Simulation summary

We ran HSE06-D3(BJ)//r²SCAN+rVV10 on the reaction O-H* + Ru(dmbd)(CO)3 → O-Ru(CO)3(dmbd·H)* (Ru(dmbd)(CO)3 = tricarbonyl(2,3-dimethylbutadiene)ruthenium) at a full inhibitor layer of trimethoxy(propyl)silane (bound by Si(nPr)(OMe)3 + H* → SiC5H13O2* + CH4O; 2.8 per nm²), less one molecule per cell, on a-SiO2 (4.1 OH/nm²) (1.45 nm² of surface per supercell) (remark: not checked against measurements; one patch of a glass that a learned potential made; the slab has a lower form) and found that its reaction energy (from the separated reactants to the adsorbed products) is 0.34 eV.
We ran HSE06 hybrid DFT on a vacancy of O next to a vacancy of O in rutile GeO2 (space group P42/mnm) (in its lowest form at each charge) (remark: not checked against measurements) and found that its transition level above valence band (+1/0) is 3.03 eV, its pressure coefficient of the transition level's height above the valence band (+1/0) is -22 meV/GPa and its pressure coefficient of the transition level's depth below the conduction band (+1/0) is 75 meV/GPa.
When O interstitial in an amorphous In-Zn mixed oxide (In:Zn = 1:1 by moles of metal) (charge 0, as a peroxide ion, with O bonded to Zn at 2.16 Å, In at 2.18 Å, In at 2.30 Å, and O bonded to Zn at 2.16 Å, In at 2.16 Å, In at 2.39 Å) is calculated with r2SCAN meta-GGA (remark: a learned potential made the glass), the O-O bond length is 1.467 Å, the highest harmonic wavenumber of the defect's atoms, with the host held is 903 cm-1 and the mean Bader charge of that O is -0.71 e.
We ran r2SCAN meta-GGA on an unsupported (110) film with a thickness of 0.99 nm, made of copper dialuminide (space group I4/mcm) (9 atomic planes, both surfaces truncated at the Al plane 1.35 Å above the next Al plane, ordered array of 4.9 F adatoms per nm² on the upper surface, current in the [001] direction at 300 K, site-projected within atomic spheres) and found that its share of the ballistic conductance (on the adsorbed F) is 1.4 %, its share of the ballistic conductance (layer 1 from the top, Al) is 6.9 %, its share of the ballistic conductance (layer 2 from the top, Al) is 4.3 %, its share of the ballistic conductance (layer 3 from the top, Cu) is 22.9 %, its share of the ballistic conductance (layer 4 from the top, Al) is 5.5 % and its share of the ballistic conductance (layer 5 from the top, Al) is 10.0 %.
We ran HSE06 hybrid DFT on Ti in an interstitial position (Ti(i)) in monoclinic hafnium(IV) oxide (μ_tot(q = +3) = 1 μB, μ_tot(q = +2) = 0 μB) (remark: the spin is unsure; such energies were too low in their lab check) and found that its vertical emission energy if radiative (electron capture at charge +3) is 1.55 eV and its vertical photoionization energy (electron release from charge +2) is 3.45 eV.
We ran r²SCAN with HSE06 band edges on Re replacing Zr (Re(Zr)) in m-zirconium(IV) oxide (remark: spin-orbit coupling matters here, and is left out; less sure for a partly filled d or f shell; the host's gap may be too narrow) and found that its transition level above valence band (0/-1) is 4.49 eV and its transition level below conduction band (0/-1) is 0.72 eV.
We ran rev-vdW-DF2 on a single Mg_Mo defect on a site 2.3 Å under the stepped (321) surface of Mo and found that its height of Mg above the clean surface's top atoms is -2.34 Å, its displacement of Mg from the lattice site is 0.03 Å, its distance from Mg to the nearest Mo is 2.74 Å, its Bader charge of Mg is 1.48 e and its largest displacement of a host atom is 0.26 Å.
When an isolated system of one neutral beryllium atom and one neutral boron atom (most stable electronic state found, plus sign indicates excess positive charge on the B side) is calculated with scalar-relativistic r²SCAN, the dipole moment (0.05 Å apart) is -0.03 D, the dipole moment (0.07 Å apart) is -0.06 D, the dipole moment (0.1 Å apart) is -0.12 D, the dipole moment (0.125 Å apart) is -0.18 D, the dipole moment (0.15 Å apart) is -0.25 D and the dipole moment (0.2 Å apart) is -0.38 D.
We ran rev-vdW-DF2//r²SCAN+rVV10 on MoCl5 adsorbed on a full inhibitor layer of ethanol (bound by EtOH → C2H5O* + ½ H2; 6.7 per nm²), less one molecule per cell, on W(110) (clean surface) (1.48 nm² of surface per supercell) (remark: not checked against measurements; it binds more strongly between the inhibitors; the adsorbed precursor is ionized, so this holds only at about one per cell; the reference layer relaxed to a lower form) and found that its molecular adsorption energy (negative if bound) is -1.76 eV.
When the gas-phase dissociative electron attachment e⁻ + Mo(MeCp)(CO) → Mo(MeCp)⁻ + CO is calculated with PBE0-D3(BJ)//ωB97X-D3(BJ) (remark: not checked against measurements; a ground state's spin is unsure), the thermochemical threshold energy at 0 K is 1.48 eV.
When the reaction N-H* + TaCl5 → N-TaCl4* + HCl on amorphous Si3N4 film surface with NH2 and NH site densities of 4.3 and 4.3 nm⁻², respectively (cell footprint 1.16 nm², gas pressure set to 10 Pa) is calculated with transition-state theory on ωB97M-V//r²SCAN+rVV10 (remark: r2SCAN+rVV10 missed its lab check on sticking probabilities; its edge-sharing tetrahedra may be unusually reactive; one patch of a glass that a learned potential made; the adsorbed by-product has given its proton to another atom; the slab has a lower form), the log10 of the reverse rate constant in s⁻¹ (250 °C) is 8.7.
When SiHCH3 adsorbed on Ni(111) is calculated with rev-vdW-DF2, the shortest bond from adsorbate Si to surface Ni is 2.20 Å, the shortest bond from adsorbate H to surface Ni is 1.54 Å, the C-H bond length within the adsorbate is 1.10 Å, the C-Si bond length within the adsorbate is 1.87 Å and the Si-H bond length within the adsorbate is 1.81 Å.
We ran PBE0-D3(BJ)//ωB97X-D3(BJ) on the gas-phase dissociative electron attachment e⁻ + MnI(CO)4 → Mn(CO)4 + I⁻ (remark: not checked against measurements; a ground state's spin is unsure) and found that its thermochemical threshold energy at 0 K is -0.25 eV.
We ran a collision-limit estimate on CCSD(T)//PBE0-D3(BJ) on the gas-phase reaction SnCl3(StBu) → SnCl3 + StBu (remark: not checked against measurements) and found that its log10 of an upper bound on the high-pressure rate constant in s⁻¹ (200 °C) is -11.6, its log10 of an upper bound on the high-pressure rate constant in s⁻¹ (300 °C) is -6.1 and its log10 of an upper bound on the high-pressure rate constant in s⁻¹ (400 °C) is -2.3.
When an unsupported (100) film with a thickness of 1.24 nm, made of gold (space group Fm-3m) (6 ML, T = 300 K, I ∥ [011]) is calculated with PBEsol + non-self-consistent spin-orbit coupling on rescaled r²SCAN geometries (remark: not checked against measurements), the ballistic conductance per width (Fermi level shifted by -0.2 eV) is 13.5 G₀/nm, the ballistic conductance per width (Fermi level shifted by -0.1 eV) is 13.5 G₀/nm, the ballistic conductance per width (Fermi level shifted by +0.1 eV) is 13.4 G₀/nm and the ballistic conductance per width (Fermi level shifted by +0.2 eV) is 13.9 G₀/nm.
When the gas-phase reaction GaHCl2 → GaCl2 + H is calculated with ωB97M-V//PBE0-D3(BJ) (remark: not checked against measurements), the bond dissociation enthalpy at 298 K is 324.3 kJ/mol, the Gibbs energy of reaction at 298 K and 1 bar is 289 kJ/mol, the Gibbs energy of reaction at 500 K and 1 bar is 265 kJ/mol and the Gibbs energy of reaction at 700 K and 1 bar is 241 kJ/mol.